Computed values

Calculations on neutral P_{Al} in AlIn2P3 (No. 20) (24-atom simulation cell, with respect to the elemental phases) with PET-OMAD-S (machine-learned potential) yield a defect formation energy of 2.53 eV.
With HSE06, we obtain for neutral H_{i} in CdCsLiO2 (No. 12) (30-atom simulation cell, with respect to the elemental phases) (remark: doubtful: it includes the strain energy of another functional's geometry) a defect formation energy of 1.02 eV.
Calculations on a neutral S interstitial in Ta2ReS5Se (Cm) (36-atom cell, from the pure elements) with HSE06+D3(BJ) (remark: doubtful: it includes the strain energy of another functional's geometry) yield a defect formation energy of 1.43 eV.
With r²SCAN, we obtain for neutral V_{Nb} (14-fold site) in AsNb2Ti (No. 1) (32-atom simulation cell, with respect to the elemental phases) a defect formation energy of 3.04 eV.
Calculations on neutral Xe_{i} in In2MgO6Sn (No. 146) (40-atom simulation cell, with respect to the elemental phases) with r²SCAN yield a defect formation energy of 10.36 eV.
Calculations on neutral V_{Ir} in iridium(VI) oxide (No. 167) (32-atom supercell, O-rich conditions) with SevenNet-0 (machine-learned potential) yield a defect formation energy of 5.45 eV.
With optB88-vdW, we obtain for neutral Se_{Te} (site 2 of 4) in GaIn6Se3Te4 (No. 8) (42-atom simulation cell, with respect to the elemental phases) (remark: doubtful: it includes the strain energy of another functional's geometry) a defect formation energy of -0.47 eV.
With BEEF-vdW, we obtain for a neutral C interstitial in AgSn2 (I4/mmm) (27-atom cell, Ag-rich) (remark: doubtful: it includes the strain energy of another functional's geometry) a defect formation energy of 3.33 eV.
With HSE06, we obtain for neutral V_{Ga} in BaGa4O8Sr (No. 44) (28-atom simulation cell, with respect to the elemental phases) (remark: doubtful: it includes the strain energy of another functional's geometry) a defect formation energy of 10.09 eV.
Calculations on neutral He_{i} in Br6Cs2FeNa (No. 139) (30-atom simulation cell, with respect to the elemental phases) with PBEsol (remark: not the ground state) yield a defect formation energy of 0.39 eV.
With MACE-MPA-0 (machine-learned potential), we obtain for neutral B_{i} in Mo3Ta3W2 (No. 166) (32-atom simulation cell, with respect to the elemental phases) a defect formation energy of 1.41 eV.
Calculations on a neutral Se interstitial in Sc2TeSe (R-3m) (28-atom cell, from the pure elements) with r²SCAN yield a defect formation energy of 2.21 eV.
Calculations on neutral V_{O} (next to 1 Mn, 1 Rh and 1 Te) in MnO8Rh2Te (No. 10) (24-atom simulation cell, with respect to the elemental phases) with HSE06 (remark: doubtful: it includes the strain energy of another functional's geometry) yield a defect formation energy of 2.08 eV.
With r²SCAN, we obtain for neutral V_{Ca} in CaLaRuY2 (No. 123) (30-atom simulation cell, with respect to the elemental phases) a defect formation energy of 1.10 eV.
With HSE06, we obtain for a neutral Al-on-Ir antisite in SrTaIr2Al (I-4m2) (25-atom cell, from the pure elements) (remark: doubtful: it includes the strain energy of another functional's geometry) a defect formation energy of 1.73 eV.
With PBEsol, we obtain for neutral V_{W} (6-fold site) in B2W3 (No. 127) (30-atom supercell, W-rich conditions) a defect formation energy of 2.11 eV.